Calculated properties

NaVF6 [Fm-3m] (element: K) was studied in r2SCAN+U, where its mean voltage of filling it with K equals 4.68 V.